Task: estimate the LDA on r²SCAN+rVV10 geometries result for a vacuum-separated HfO2 (100) slab containing 6 cation planes and constructed from the antipolar orthorhombic structure (space group Pbca) (reference cell for hkl: 10.0 × 5.2 × 5.0 Å, adsorbate loading per face: 2 HF per 26 Å²) (remark: not checked against measurements; sensitive to the arrangement of H).
Answer: magnitude of the difference between its faces' vacuum levels 0.00 eV

Q: What does PBEsol on r²SCAN+rVV10 geometries give for an m-Hf0.5Zr0.5O2 (111) slab in vacuum (P21/c, 5 cation layers) (Hf/Zr in alternate layers, double-sided adsorption, 1 NH3 per side, cell area 49 Å²) (remark: not checked against measurements; sensitive to the arrangement of H)?
A: The magnitude of the difference between its faces' vacuum levels is 0.02 eV.

Task: estimate the HSE06 on r²SCAN+rVV10 geometries result for a free-standing (010) film of 6 cation layers cut from polar orthorhombic (Pca21) ZrO2 (polar axis c, with 1 × (O replaced by NH) on each face per 27 Å² cell) (remark: not checked against measurements; sensitive to the arrangement of H).
Answer: magnitude of the difference between its faces' vacuum levels 0.00 eV and change in ionisation energy from the bare film (from the bulk band edge, mean of both faces) -0.85 eV